DFT results

Task: estimate the PBE+D3(BJ) result for a freestanding sheet of TiPI (No. 156) (3 layers).
Answer: ⟨dNN⟩ 2.561 Å, geometric thickness (center to center of the outermost atoms) 15.21 Å and average spacing between adjacent layers 6.050 Å

Task: estimate the PBE result for rocksalt ZnO(110) surface (No. 225) (9.2 Å film).
Answer: ⟨dNN⟩ 2.063 Å, slab thickness d between the centres of the outermost atoms 7.534 Å and minimum interatomic distance 2.038 Å

Q: What does PBE+D3(BJ) give for a freestanding sheet of ordered SnS1.5Se0.5 (No. 6) (2 layers)?
A: The ⟨dNN⟩ is 2.604 Å, the geometric thickness (center to center of the outermost atoms) is 8.996 Å and the average spacing between adjacent layers is 5.890 Å.

Task: estimate the PBE+D3(BJ) result for a sheet of Hf2ZrS4Se2 (C2/m) (1 layer).
Answer: ⟨dNN⟩ 2.573 Å, geometric thickness (center to center of the outermost atoms) 3.236 Å, lattice constant a 3.667 Å and unit-cell parameter b 19.02 Å

Q: What does PBE give for NbTiGe4(010) surface (No. 38) (5.6 Å film)?
A: The ⟨dNN⟩ is 2.623 Å, the slab thickness d between the centres of the outermost atoms is 3.884 Å and the minimum interatomic distance is 2.551 Å.

Q: What does PBEsol give for Ga3Ta(100) surface (No. 139) (3.8 Å film)?
A: The ⟨dNN⟩ is 2.602 Å, the slab thickness d between the centres of the outermost atoms is 2.513 Å and the minimum interatomic distance is 2.574 Å.

Task: estimate the PBE result for TiO2(010) surface (No. 62) (9.4 Å film).
Answer: ⟨dNN⟩ 1.833 Å, slab thickness d between the centres of the outermost atoms 8.150 Å and minimum interatomic distance 1.792 Å

Q: What does PBEsol give for hcp Mg(10-10) surface (5.5 Å film)?
A: The ⟨dNN⟩ is 3.090 Å, the slab thickness d between the centres of the outermost atoms is 3.428 Å and the minimum interatomic distance is 3.090 Å.

Q: What does PBEsol give for a (0001) surface slab of Co (about 8 Å thick, with Cu for the outermost Co)?
A: The ⟨dNN⟩ is 2.419 Å, the geometric thickness (center to center of the outermost atoms) is 6.057 Å and the distance from a substituent to the closest unsubstituted atom of the slab is 2.518 Å.

Q: What does PBEsol give for AlCu3(010) surface (No. 11) (8.1 Å film)?
A: The ⟨dNN⟩ is 2.448 Å, the slab thickness d between the centres of the outermost atoms is 6.995 Å and the minimum interatomic distance is 2.411 Å.

Q: What does PBEsol give for the (101) surface of CoNiSi4 (P4/mmm) (9.2 Å film)?
A: The ⟨dNN⟩ is 2.288 Å, the slab thickness d between the centres of the outermost atoms is 7.618 Å and the minimum interatomic distance is 2.262 Å.

Q: What does PBE give for ZnGaInO4(11-20) surface (No. 160) (6.7 Å film)?
A: The ⟨dNN⟩ is 1.959 Å, the slab thickness d between the centres of the outermost atoms is 5.298 Å and the minimum interatomic distance is 1.867 Å.

Q: What does PBE+D3(BJ) give for a freestanding sheet of 1T-PtSSe (4 layers)?
A: The ⟨dNN⟩ is 2.448 Å, the geometric thickness (center to center of the outermost atoms) is 16.85 Å and the average spacing between adjacent layers is 4.774 Å.

Q: What does PBEsol give for ordered Zn0.5Hg0.5S0.5Se0.5(11-20) surface (No. 160) (4.1 Å film)?
A: The ⟨dNN⟩ is 2.341 Å, the slab thickness d between the centres of the outermost atoms is 2.488 Å and the minimum interatomic distance is 2.264 Å.

Q: What does PBEsol give for InLiF4(010) surface (No. 60) (17.6 Å film)?
A: The ⟨dNN⟩ is 1.973 Å, the slab thickness d between the centres of the outermost atoms is 16.38 Å and the minimum interatomic distance is 1.883 Å.

Q: What does PBE+D3(BJ) give for a freestanding sheet of TaTe2 (No. 194) (5 layers)?
A: The ⟨dNN⟩ is 2.783 Å, the geometric thickness (center to center of the outermost atoms) is 30.10 Å and the average spacing between adjacent layers is 6.599 Å.